Calculated properties

formula & space group & system & functional & remark & surface energy [J m⁻²] \\
\hline
ZnTi$_2$Ge$_3$(010) surface & #38 & 9.1-Å-thick slab & DFT-PBEsol & - & 2.03 \\
RhCo2Ni2Al5 & P4/mmm & (101) surface, 11.2 Å film & DFT-PBEsol & - & 2.72 \\
As2BaCrCu (100) surface & #119 & film 8.1 angstroms in thickness & DFT (LDA) & doubtful: it includes the strain energy of another functional's geometry & 1.01 \\
BaSrCdPBi(010) surface & #36 & 17.0-Å-thick slab & HISS & doubtful: it includes the strain energy of another functional's geometry & 0.81 \\
In2Ga3AsSb4 & Imm2 & (100) surface, 4.4 Å film & HSE03 & doubtful: it includes the strain energy of another functional's geometry & 0.37 \\
BiPd$_4$Pt$_4$(100) surface & #139 & 8.5-Å-thick slab & r2SCAN+SOC & doubtful: it includes the strain energy of another functional's geometry & 1.64 \\
InPd$_2$Zr(110) surface & #123 & 7.2-Å-thick slab & vdW-DF3-opt2 & doubtful: it includes the strain energy of another functional's geometry & 1.26 \\
Bi$_2$Sn$_2$Ca(001) surface & #63 & 6.9-Å-thick slab & DFT-HSE06 & doubtful: it includes the strain energy of another functional's geometry & 0.52 \\
WNbTa$_2$C$_4$(11$\bar{2}$0) surface & #160 & 4.7-Å-thick slab & DFT-HSE06 & doubtful: it includes the strain energy of another functional's geometry & 3.36 \\
W$_6$NbTa(100) surface & #44 & 7.9-Å-thick slab & r2SCAN+SOC & doubtful: it includes the strain energy of another functional's geometry & 4.04 \\
PdNbSi(010) surface & #62 & 3.7-Å-thick slab & PET-OMAD-S (machine-learned potential) & - & 2.28 \\
BrCl2RbSr (100) surface & #127 & film 7.6 angstroms in thickness & PET-OMAD-S (machine-learned potential) & - & 0.20 \\
In$_6$Zr$_5$Y(001) surface & #71 & 13.4-Å-thick slab & optPBE-vdW & doubtful: it includes the strain energy of another functional's geometry & 1.31 \\
Pd$_2$Sc$_2$Ge(100) surface & #15 & 8.5-Å-thick slab & DFT-PBEsol & - & 1.64 \\
In5As2Sb3 & R-3m & (11-20) surface, 6.1 Å film & HISS & doubtful: it includes the strain energy of another functional's geometry & 0.46 \\
Rh$_3$TiSc$_2$(101) surface & #123 & 11.9-Å-thick slab & DFT-PBEsol & - & 2.23 \\
MoW$_2$(001) surface & #63 & 4.5-Å-thick slab & EAM (force field) & - & 2.41 \\
LuNaSe$_2$(11$\bar{2}$0) surface & #166 & 8.0-Å-thick slab & DFT-PBEsol & - & 0.74 \\
CrB-type GaSc(100) surface & - & 4.0-Å-thick slab & r2SCAN+SOC & - & 1.63 \\
Ca5As4P4 & C2/m & (010) surface, 18.1 Å film & DFT-PBEsol & - & 0.64 \\
W2TiSiC4 & P3m1 & (11-20) surface, 6.4 Å film & DFT (LDA) & doubtful: it includes the strain energy of another functional's geometry & 1.73 \\
AlGaSe4Sr (100) surface & #125 & film 3.8 angstroms in thickness & DFT-HSE06 & - & 0.22 \\
Co$_2$RhSc$_3$Ge$_3$(010) surface & #38 & 22.1-Å-thick slab & N12 & doubtful: it includes the strain energy of another functional's geometry & 2.24 \\
Al$_3$Ni$_3$Co(100) surface & #44 & 6.6-Å-thick slab & MACE-MPA-0 (machine-learned potential) & - & 1.82 \\